W$_{3}$Pt in Pm$\bar{3}$n, cubic, (001)-plane biaxial strain: +2% by r2SCAN → N(E) within ~0.2 eV of E$_{F}$ 0.902 states/eV per atom, energy difference ΔE with respect to the unstrained lattice 25.15 meV per atom, average in-plane normal stress (+ tensile, − compressive) 12.40 GPa
MgZn5S4Se2 in P3m1 by evGW0@PBEsol → theoretical lowest direct band-gap energy E$_{dir}$ 2.880 eV
HfTiW2Si4 in Pmmm by r²SCAN+SOC → V/N 15 Å³ per atom
Mg$_{2}$Pb$_{3}$Se$_{3}$S$_{2}$ in Imm2, orthorhombic, -0.75% strain applied along the [100] axis by PBEsol → V/N 24 Å³ per atom
Sc$_{2}$TiGe in Cmcm, orthorhombic, with the lattice vectors of TiNb$_{2}$Ge by AM05 → theoretical bandgap 0.0 eV
MgPb$_{3}$S$_{2}$Se$_{2}$ in R$\bar{3}$m, rhombohedral by SevenNet-l3i5 (machine-learned potential) → lowest optical-branch frequency at the BZ center (negative for an imaginary mode) 31.92 1/cm
AuZn$_{5}$ in P$\bar{6}$2m, hexagonal by PBEsol → V/N 14 Å³ per atom
BaZrGeO5 in C2/c by r²SCAN+rVV10 (remark: doubtful) → hole effective mass m$_{h}$* harmonically averaged over directions 0.947 m_0
Sr2Zn3Ge5 in P-4m2 by PBEsol → V/N 21 Å³ per atom
BeCuGaS$_{3}$ in Cc, monoclinic, with the lattice vectors of BeCuGaSe$_{3}$ by DD-r²SCANH → theoretical bandgap 2.1 eV
Ti$_{2}$CrIr$_{2}$NiGa$_{2}$ in P$\bar{4}$m2, tetragonal by PBEsol+SOC → net magnetization 0.1 μB/atom
TaMnPd$_{2}$ in I4/mmm, tetragonal by PET-OMat-S (machine-learned potential) (remark: not the ground state) → Hill shear modulus 82.26 GPa, Young's modulus E in the Hill approximation 204.9 GPa, C11 167.6 GPa, C12 91.84 GPa, C13 112.5 GPa, C33 293.9 GPa
LaRhNiSnSb in P4/nmm, tetragonal by PET-OMat-S (machine-learned potential) → Hill shear modulus 41.68 GPa, Young's modulus E in the Hill approximation 110.2 GPa, C11 155.0 GPa, C12 56.82 GPa, C13 92.09 GPa, C33 141.0 GPa
NbPt$_{8}$ in I4/mmm, tetragonal by PET-OMat-S (machine-learned potential) → C44 105.8 GPa, VRH Poisson's ratio 0.356, longitudinal sound velocity v$_{l}$ (polycrystalline) 4.260 km/s, shear sound speed (polycrystalline) 2.014 km/s, Debye temperature from elastic constants 269.2 K
LaSiBi$_{2}$ in P4/mmm, tetragonal by r2SCAN → mass per unit volume 8.704 g/cm³, average nearest-neighbor distance 3.332 Å, a-axis lattice constant 4.712 Å, unit cell dimension c 5.026 Å, average distance from the Si site to its 12 nearest neighbors 3.407 Å
Cd$_{3}$STe$_{2}$ in Imm2, orthorhombic by r2SCAN → V/N 32 Å³ per atom